{"formula": "SiCl2SiCl3(ads) → SiCl3(ads) + SiCl2(ads) on ZrSi2(021) (Si termination, axis order c < a < b)", "xc": "rev-vdW-DF2", "remark": "not checked against measurements", "ΔE_rxn (species adsorbed separately) [eV]": -0.77}
{"formula": "gas-phase dissociation AlMe(hfac)⁺ → Al(hfac)⁺ + CH3", "case": "hfac: hexafluoroacetylacetonato", "xc": "ωB97M-V//ωB97X-D3(BJ)", "remark": "not checked against measurements", "dissociation energy at 0 K [eV]": 3.97}
{"formula": "MoP", "sg": "P-6m2", "case": "free-standing 0.83 nm diameter [2-1-10] nanowire, 12 atoms per repeat, as Mo6P6", "xc": "RPBE on rescaled r²SCAN geometries", "remark": "this method missed its lab check on elements' work functions", "electron work function [eV]": 4.06}
{"formula": "a free-standing (110) film of 6 cation layers cut from tetragonal (P42/nmc) ZrO2", "case": "indexed on a 3.6 × 3.6 × 5.2 Å cell, with 1 HCl taken up on each face per 26 Å² cell", "xc": "r²SCAN+rVV10", "remark": "not checked against measurements; the film left that phase as it relaxed, and what it became depends on the search", "mean cation–O bond length for 4-coordinate O at the surface [Å]": 2.21, "avg. Bader charge of surface O (CN = 4) [e]": -1.35, "mean surface M–(μ_2-OH) distance [Å]": 2.15, "⟨q_Bader⟩ of μ_2-OH at the surface [e]": -0.69}
{"formula": "reaction Rh(EtCp)(cod)* → Rh(cyclo[CH2CH2CHCHCH2CHCHCH])(EtCp)* + H* on Rh(211)", "case": "cod: 1,5-cyclooctadiene", "xc": "RPBE//rev-vdW-DF2", "remark": "the barrier may be far too high, as the path may not begin at the reactant's lowest pose; the reactant is unbound in this method, so this means little", "intrinsic activation energy of the surface step, from the adsorbed reactant [eV]": 1.12}
{"formula": "P21/c ZrO₂ with 3.12% of the cations replaced by Ca, charge-balanced by O vacancies at 1.56% site concentration", "case": "clamped to the polar phase's (001) plane at 0% biaxial strain, in its own lowest orientation, one quasi-random Zr31CaO63 cell", "xc": "DFT (LDA)", "remark": "not checked against measurements", "shortest cell edge in the pseudocubic setting [Å]": 5.020, "b_pc (a_pc ≤ b_pc ≤ c_pc) [Å]": 5.214, "longest pseudocubic axis [Å]": 5.251}
{"formula": "substitutional N at the O site in low-density amorphous InGaZnO₄ (ρ = 5.53 g/cm³)", "case": "at an O site originally bonded to Zn at 1.84 Å, Zn at 1.87 Å, In at 2.11 Å", "xc": "DFT-r2SCAN", "remark": "a learned potential made the glass; not checked against measurements, and a related check on crystals missed; a single hole may be bound too weakly; one site in one model; may include the glass's own relaxation", "effective correlation energy U [eV]": 0.23}
{"formula": "monoclinic HfO2", "sg": "P21/c", "case": "Al on Hf's site next to N on O's site, charge +1, spin 1/2, on the O site with 3 Hf at a mean 2.08 Å, about C1 symmetry, nucleus: O with 3 Hf at 2.05 to 2.13 Å, 2.64 Å from the atom with the most spin", "xc": "DD-PBE0 on HSE06 geometries", "remark": "this charge is never the stable one; the sign means little, as η is near 1", "¹⁷O nuclear quadrupole coupling e²Qq/h [MHz]": -0.65}
{"formula": "bare (111)-oriented Cu₂O surface", "case": "ordered monolayer of the carboxylic acid C9H18O2 (R-COOH → RCOO* + H*, R = octyl, H* on a surface anion)", "xc": "BEEF-vdW on rev-vdW-DF2 geometries", "remark": "this kind of calculation missed its lab check; a non-stoichiometric surface may be more stable; at one density or more, not every molecule is bonded to the surface; at one density or more, protons moved, so the layer isn't quite the equation's product; at one density or more, includes a rearrangement of the surface", "preferred areal density based on per-molecule energy (3.23 versus 4.84) [molecules/nm²]": 3.23}
{"formula": "solid-phase Ta₂Cl₁₀", "case": "molecular crystal, space group C2/m, 3 formula units per primitive cell", "xc": "r²SCAN+rVV10//rev-vdW-DF2", "remark": "the same calculation in rev-vdW-DF2 missed its lab check on differences between like compounds; melting and decomposition are ignored", "vapour pressure at 25 °C expressed as log₁₀(p/Pa)": -0.1, "vapour pressure at 75 °C expressed as log₁₀(p/Pa)": 2.1, "vapour pressure at 125 °C expressed as log₁₀(p/Pa)": 3.7, "temperature at which the vapour pressure of the solid reaches 1 Torr [K]": 350}
{"formula": "chlorine-functionalized SiO₂(101) in the α-cristobalite phase with 4.9 Cl per nm²", "case": "HfCl4 adsorbed, 1.63 nm² cell", "xc": "r²SCAN+rVV10", "shortest adsorbate–surface Hf–Cl distance (Hf of the adsorbate, Cl of the surface) [Å]": 3.11, "net molecular charge in the adsorbed state (Bader partitioning) [e]": -0.01}
{"formula": "perovskite modification of NaTaO₃", "case": "(001) film at -3% biaxial strain, space group Pna21, pseudocubic axes a ≤ b", "xc": "PBEsol on r²SCAN+rVV10 geometries", "remark": "not checked against measurements", "mean O Born charge Z* parallel to a [e]": -3.06, "mean oxygen dynamical effective charge along the b axis [e]": -3.06, "site-averaged BEC of O along c [e]": -2.98}
{"formula": "gas-phase reaction MoCl5 + B(OH)(OSiH3)2 → Mo(OB(OSiH3)2)Cl4 + HCl", "case": "second reactant: a molecular model of boron's hydroxyl; surface modeled: silica", "xc": "r²SCAN-D4//ωB97X-D3(BJ)", "remark": "not checked against measurements", "298 K reaction enthalpy [kJ/mol]": -7.0}
{"formula": "pristine molybdenum (110) substrate", "case": "C atom (bonded to 3 H and C; one of 3 alike) of intact adsorbed (2,4-dimethylpentadienyl)(ethylcyclopentadienyl)ruthenium, coverage 0.89 per nm²", "xc": "RPBE ΔSCF on r²SCAN+rVV10 geometries", "remark": "not checked against measurements; partly dissociated, with a bond stretched by over 18%; the hole is probably overscreened in this small cell; a charge-transfer final state, so the main line may lie higher", "core-level C 1s binding-energy shift (relative to C bonded to 3 H and C in gaseous Ru(EtCp)(dmpd), 1.52 Å from its heavy neighbour, after adding the adsorbate-free surface's work function) [eV]": 0.10}
{"formula": "nickel (111) surface, bare before adsorption, with 4.8 × 10¹⁴ Cl atoms/cm² adsorbed", "case": "reaction Cl(g) → Cl(surface), 0.62 nm² cell", "xc": "r²SCAN+rVV10", "remark": "this method missed its lab check; its electronic state is in doubt", "mean ΔE_rxn from zero up to this coverage [eV]": -3.89}
{"formula": "solid Ir(C12H21Si)(C2H4)2 (C12H21Si has SMILES Cc1c(C)c([Si](C)(C)C)[c-](C)c1C)", "case": "molecular crystal, space group P-1, 2 formula units per primitive cell, hypothetical packing copied from the Rh analogue", "xc": "rev-vdW-DF2", "calculated density [g/cm³]": 1.779}
{"formula": "polar orthorhombic (Pca21) Hf0.5Zr0.5O2 with Yb on 6.25% of the cation sites and compensating vacancies on 1.56% of the O sites", "case": "stress-free, one quasi-random Hf15Zr15Yb2O63 cell, single domain, axis 1 the long one and 3 along the polarization as counted from fluorite", "xc": "DFT-PBEsol", "remark": "not checked against measurements", "stiffness tensor element c44 [GPa]": 81, "stiffness tensor element c55 [GPa]": 78, "stiffness tensor element c66 [GPa]": 113}
{"formula": "ionization of [Co(NH₂OH)(H₂O)₅]²⁺ in water to H⁺ and the conjugate base [Co(NH₂OH)(OH)(H₂O)₄]⁺", "case": "ligand, in any protonation state: hydroxylamine", "xc": "ωB97M-V/SMD//B3LYP-D4 with no outer waters and a literature proton hydration energy", "remark": "this method missed its lab check; the method's mean absolute error on like measurements is 4.1 log units", "acid ionization constant (pK_a) at 25 °C": 4.4, "Δ_rG° at 25 °C [kJ/mol]": 25.0}
{"formula": "a-HfO₂/a-In₃GaZn₂O₈ interface with a nearby oxygen vacancy", "case": "0.0 Å into the amorphous HfO2 from interface 2, total charge +1, reaction: H in the O vacancy → the vacancy + H on a nearby anion", "xc": "DFT-HSE06", "remark": "one path at one site in one model; the products have a lower arrangement; not checked against measurements", "energy of the transition state relative to the final state [eV]": 0.18}
{"formula": "nickel monosilicide (NiSi)", "sg": "Pnma", "case": "MnP-type structure, axes b < a < c, in tension along [001], other stresses relaxed", "xc": "DFT-r2SCAN", "remark": "not checked against measurements; the functionals may not fail in the same way; not well converged with the k-mesh, so an early peak may not be real", "engineering strain corresponding to the ideal tensile strength [%]": 14}
{"formula": "a free-standing (011) film of 8 cation layers cut from polar orthorhombic (Pca21) Hf0.5Zr0.5O2", "case": "polar axis c, Hf and Zr in alternate planes, with 1 H2O taken up on each face and 1 × (H⁺ taken off on the positive face and H⁺ added on the negative face) per 37 Å² cell", "xc": "r²SCAN+rVV10", "remark": "not checked against measurements", "layer-resolved ECoN, cation layer 1 from the positive (P+) polar surface": 5.6, "layer-resolved ECoN, cation layer 2 from the positive (P+) polar surface": 6.5, "layer-resolved ECoN, cation layer 3 from the positive (P+) polar surface": 6.8, "layer-resolved ECoN, cation layer 4 from the positive (P+) polar surface": 6.7, "layer-resolved ECoN, cation layer 5 from the positive (P+) polar surface": 6.7, "layer-resolved ECoN, cation layer 6 from the positive (P+) polar surface": 6.7}
{"formula": "IrHCl₂ on Ir(111)", "xc": "RPBE//rev-vdW-DF2", "remark": "the same calculation in rev-vdW-DF2 missed its lab check; some starts fell apart, so it may be short-lived", "energy of formation from Ir(s), HCl(g) and H₂(g) [eV]": -0.60}
{"formula": "(0001) surface of β-Si₃N₄ bearing 6.0 NH₂ and 6.0 NH per square nanometer", "case": "band of the wag of NH2 bonded to two Si (one mode per cell) at the reacting site after the step N-MoF5* + N2H4 → N-MoF4(NHNH2)* + HF (earlier: MoF6 binds at N-H and loses F as HF; one surface proton had also moved), 1.5 nm² cell", "xc": "DFT-PBEsol", "remark": "such values missed their lab check in r2SCAN+rVV10; the product may have lower forms", "harmonic wavenumber [1/cm]": 1228}
{"formula": "adsorbed cyclo[CH(CH₂CH₃)CH₂CH₂CH₂CH₂] on the Si-terminated CoSi₂(111) surface", "xc": "RPBE//rev-vdW-DF2", "remark": "the same calculation in rev-vdW-DF2 missed its lab check", "ΔE_ads (negative for stable adsorption) [eV]": 0.28, "formation energy (reference species: CH₄(g), H₂(g)) [eV]": 5.95}